| compound | space group | case | functional | remark | result |
|---|---|---|---|---|---|
| In4SnSe2S6 | R3m | interstitial Ag | r²SCAN+rVV10 | - | relaxation volume of one Ag interstitial 18.4 Å3; change in total magnetic moment of the cell on adding one Ag atom 0.00 μ_B |
| Mg₄Cd₁₀SnTe₁₆ | Cm, #8 | interstitial silver atom (Agᵢ) | r²SCAN+rVV10 | - | relaxation volume of one Ag interstitial 36.4 Å3 |
| MgCd₂Te₃ | Cc, #9 | interstitial silver atom (Agᵢ) | r²SCAN+rVV10 | - | relaxation volume of one Ag interstitial 19.7 Å3; change in total magnetic moment of the cell on adding one Ag atom 0.00 μ_B |
| TlHgInTe₄ | I4̄, #82 | interstitial silver atom (Agᵢ) | r²SCAN+rVV10 | - | relaxation volume of one Ag interstitial 30.0 Å3; change in total magnetic moment of the cell on adding one Ag atom 0.00 μ_B |
| NaInSn₂Se₂S₄ | C2/m, #12 | interstitial silver atom (Agᵢ) | r²SCAN+rVV10 | - | relaxation volume of one Ag interstitial -9.2 Å3; change in total magnetic moment of the cell on adding one Ag atom 0.00 μ_B |
| LiTlCd2Se4 | I-42m | interstitial Ag | r²SCAN+rVV10 | - | relaxation volume of one Ag interstitial 17.3 Å3; change in total magnetic moment of the cell on adding one Ag atom 0.00 μ_B |
| GeO₂ (germanium dioxide) | Cm, #8 | interstitial silver atom (Agᵢ) | DFT (r2SCAN) | - | relaxation volume of one Ag interstitial 24.2 Å3; change in total magnetic moment of the cell on adding one Ag atom 0.00 μ_B |
| TlMg₃In₅Te₁₂ | I4̄, #82 | interstitial silver atom (Agᵢ) | r²SCAN+rVV10 | - | relaxation volume of one Ag interstitial 20.6 Å3; change in total magnetic moment of the cell on adding one Ag atom 0.00 μ_B |
| Mg₁₀Cd₄SnTe₁₆ | Imm2, #44 | interstitial silver atom (Agᵢ) | r²SCAN+rVV10 | - | relaxation volume of one Ag interstitial 27.2 Å3; change in total magnetic moment of the cell on adding one Ag atom 0.00 μ_B |
| Mg₃HgSn₂Se₈ | C2/m, #12 | interstitial silver atom (Agᵢ) | r²SCAN+rVV10 | - | relaxation volume of one Ag interstitial 6.0 Å3; change in total magnetic moment of the cell on adding one Ag atom 0.00 μ_B |
| Mg₃In₂SnTe₈ | P4̄, #81 | interstitial silver atom (Agᵢ) | r²SCAN+rVV10 | - | relaxation volume of one Ag interstitial 14.6 Å3; change in total magnetic moment of the cell on adding one Ag atom 0.00 μ_B |
| TaReO₆ | Pc, #7 | interstitial silver atom (Agᵢ) | DFT (r2SCAN) | - | relaxation volume of one Ag interstitial 10.2 Å3; change in total magnetic moment of the cell on adding one Ag atom 0.00 μ_B |
| PbGaF₇ | Imma, #74 | interstitial silver atom (Agᵢ) | DFT (r2SCAN) | - | relaxation volume of one Ag interstitial 48.7 Å3; change in total magnetic moment of the cell on adding one Ag atom 0.00 μ_B |
| In₄TiSe₂S₆ | R3m, #160 | interstitial silver atom (Agᵢ) | r²SCAN+rVV10 | - | relaxation volume of one Ag interstitial 12.6 Å3; change in total magnetic moment of the cell on adding one Ag atom 0.95 μ_B |
| AlW(PO₄)₃ | R3̄, #148 | interstitial silver atom (Agᵢ) | DFT (r2SCAN) | - | relaxation volume of one Ag interstitial 9.4 Å3; change in total magnetic moment of the cell on adding one Ag atom 0.99 μ_B |
| LiTlCd₂Te₄ | Pmn2₁, #31 | interstitial silver atom (Agᵢ) | r²SCAN+rVV10 | with one Li atom pushed out of its site | relaxation volume of one Ag interstitial 10.2 Å3 |